DFT results

When the recoil ejection of MoCl2 from the surface of (100) surface of molybdenum, initially bare, with 7.6 chlorine atoms added per square nanometer (kick along the outward normal to the group MoCl2 as a whole with ligands that it shared with its neighbours, which has 9 Mo-Mo and 2 Cl-Mo bonds to the surface and whose Mo lies 2.03 Å below the highest atom, 0.79 nm² cell at 0 K) is calculated with r²SCAN molecular dynamics (remark: not checked against measurements), the outward kinetic energy left to the MoCl2 once it has escaped (estimated after a recoil of 12.73 eV) is 4.45 eV.